Simulation summary

Formula & Space group & Functional & Density of states within about 0.2 eV of the Fermi level [states/eV per atom] & Largest spin moment on one atom [μB] \\
\hline
Mn$_2$Cu$_2$PAs & P4mm & GGA-PBEsol & 0.331 & 2.787 \\